rhombohedral MgCN2 (magnesium cyanamide) (R-3m); DFT-r2SCAN; total magnetic moment per atom 0.0 μB/atom
orthorhombic Ni2InSb3 (C2221); r²SCAN+rVV10; total magnetic moment per atom 0.0 μB/atom
triclinic Sc3Sn4B (P-1); DFT-r2SCAN (remark: the magnetic order is undecided); total magnetic moment per atom 0.0 μB/atom
KTl8ScTe6 (I4/m); r²SCAN+rVV10; total magnetic moment per atom 0.0 μB/atom
trigonal NbVS3 (P-3); r²SCAN+rVV10; total magnetic moment per atom 0.0 μB/atom
tetragonal PdSnGe (P4/nmm); DFT-r2SCAN; total magnetic moment per atom 0.0 μB/atom
monoclinic Ba2VO4 (P21/c); r²SCAN+U (remark: the magnetic order is undecided); total magnetic moment per atom 0.1 μB/atom
CuFeCr4S8 (F-43m); DFT-r2SCAN; total magnetic moment per atom 0.5 μB/atom [measured: Fe0.5Cu0.5Cr2S4 (alloy, cation-ordered spinel, F-43m): saturation moment per atom = 0.247 μB (298 K, room temperature, not low-temperature saturation, vibrating sample magnetometer)]
triclinic Fe2Sn13 (P-1); DFT-r2SCAN; total magnetic moment per atom 0.0 μB/atom
monoclinic Al4As2Se3 (C2); r²SCAN+rVV10; total magnetic moment per atom 0.0 μB/atom
hexagonal hafnium diboride; DFT-r2SCAN; total magnetic moment per atom 0.0 μB/atom
trigonal RhTiS3 (P3); r²SCAN+rVV10 (remark: the magnetic order is undecided); total magnetic moment per atom 0.0 μB/atom
Sc3ZrCo3Pd4Sn4 (R3m); DFT-PBEsol; total magnetic moment per atom 0.0 μB/atom
monoclinic Ni2Ge3O6(CO3)2 (C2/m); r²SCAN+U; total magnetic moment per atom 0.0 μB/atom
orthorhombic Sr3Lu2Fe2Nb2As2N6S (Immm); DFT-r2SCAN; total magnetic moment per atom 0.0 μB/atom
orthorhombic Ni3BiN (Cmcm); r²SCAN+rVV10 (remark: the magnetic order is undecided); total magnetic moment per atom 0.0 μB/atom
monoclinic Ti5SnTe3 (Cm); DFT-PBEsol; total magnetic moment per atom 0.0 μB/atom
AgNb2Br2F12 (P-1); rev-vdW-DF2; total magnetic moment per atom 0.0 μB/atom
orthorhombic Nb3CrMn2AlSi2 (Amm2); DFT-r2SCAN; total magnetic moment per atom 0.9 μB/atom
monoclinic BTe2O4F3 (Pc); HSE06+D3; total magnetic moment per atom 0.0 μB/atom
hexagonal Ca2Co12P7 (P-6); DFT-r2SCAN; total magnetic moment per atom 0.4 μB/atom
orthorhombic Zn3TiO5 (Pmma); DFT-r2SCAN; total magnetic moment per atom 0.0 μB/atom
rock-salt indium antimonide; r²SCAN+rVV10; total magnetic moment per atom 0.0 μB/atom
monoclinic Y2NF3 (P2/c); DFT-r2SCAN; total magnetic moment per atom 0.0 μB/atom